DFT results

Crystal; System; Theory; Remark; Result
1.0×10²¹ cm⁻³ Al-doped SiC (polytype 4H, P63mc, C-site dopant fraction 2.08%); periodic array of neutral dopants, site beside 4 Si (hexagonal), at the undoped r2SCAN lattice, site symmetry 3m, no spin-orbit coupling; r2SCAN; "not checked against measurements; another form is close in energy, and other methods may prefer it; the valence band edge is ill-defined"; "calculated mean energy of the second-lowest minority-spin impurity band in the gap (above the valence band edge) 1.25 eV; calculated bottom of the second-lowest minority-spin impurity band in the gap (above the valence band edge) 1.16 eV; calculated top of the second-lowest minority-spin impurity band in the gap (above the valence band edge) 1.33 eV; filling of the second-lowest minority-spin impurity band in the gap 50 %; share on Al of the second-lowest minority-spin impurity band in the gap 20 %; weight of the second-lowest minority-spin in-gap impurity band on the atoms neighboring Al 31 %"
3.0×10²¹ cm⁻³ In-doped SiC (polytype 4H, P63mc, C-site dopant fraction 6.25%); periodic array of neutral dopants, site beside 4 Si (hexagonal), at the undoped r2SCAN lattice, site symmetry 3m, no spin-orbit coupling; LAK on r²SCAN geometries; "not checked against measurements; another form is close in energy, and other methods may prefer it"; "calculated mean energy of the second-lowest minority-spin impurity band in the gap (above the valence band edge) 1.85 eV; calculated bottom of the second-lowest minority-spin impurity band in the gap (above the valence band edge) 1.43 eV; calculated top of the second-lowest minority-spin impurity band in the gap (above the valence band edge) 2.15 eV; filling of the second-lowest minority-spin impurity band in the gap 100 %; share on In of the second-lowest minority-spin impurity band in the gap 32 %; weight of the second-lowest minority-spin in-gap impurity band on the atoms neighboring In 26 %"
3C polytype of SiC (F-43m) with gallium substituting for 6.25% of the carbon at a dopant density of 3.0×10²¹ cm⁻³; periodic array of neutral dopants, at the undoped r2SCAN lattice, no spin-orbit coupling; TASK on r²SCAN geometries; "not checked against measurements; its carriers are neither clearly free nor bound; the valence band edge is ill-defined"; "calculated mean energy of the second-lowest minority-spin impurity band in the gap (above the valence band edge) 1.12 eV; calculated bottom of the second-lowest minority-spin impurity band in the gap (above the valence band edge) 0.70 eV; calculated top of the second-lowest minority-spin impurity band in the gap (above the valence band edge) 1.51 eV; filling of the second-lowest minority-spin impurity band in the gap 73 %; share on Ga of the second-lowest minority-spin impurity band in the gap 31 %; weight of the second-lowest minority-spin in-gap impurity band on the atoms neighboring Ga 24 %"
3C polytype of SiC (F-43m) with gallium substituting for 3.12% of the carbon at a dopant density of 1.5×10²¹ cm⁻³; periodic array of neutral dopants, at the undoped r2SCAN lattice, no spin-orbit coupling; HSE06 on r²SCAN geometries; "not checked against measurements; the valence band edge is ill-defined"; "calculated mean energy of the second-lowest minority-spin impurity band in the gap (above the valence band edge) 1.43 eV; calculated bottom of the second-lowest minority-spin impurity band in the gap (above the valence band edge) 1.24 eV; calculated top of the second-lowest minority-spin impurity band in the gap (above the valence band edge) 1.56 eV; filling of the second-lowest minority-spin impurity band in the gap 50 %; share on Ga of the second-lowest minority-spin impurity band in the gap 30 %; weight of the second-lowest minority-spin in-gap impurity band on the atoms neighboring Ga 25 %"
heavily aluminum-doped 3C-SiC (F-43m) with 1.56% carbon-site substitution (7.6×10²⁰ cm⁻³); periodic array of neutral dopants, at the undoped r2SCAN lattice, no spin-orbit coupling; r2SCAN; not checked against measurements; "calculated mean energy of the second-lowest minority-spin impurity band in the gap (above the valence band edge) 1.44 eV; calculated bottom of the second-lowest minority-spin impurity band in the gap (above the valence band edge) 1.31 eV; calculated top of the second-lowest minority-spin impurity band in the gap (above the valence band edge) 1.59 eV; filling of the second-lowest minority-spin impurity band in the gap 52 %; share on Al of the second-lowest minority-spin impurity band in the gap 20 %; weight of the second-lowest minority-spin in-gap impurity band on the atoms neighboring Al 30 %"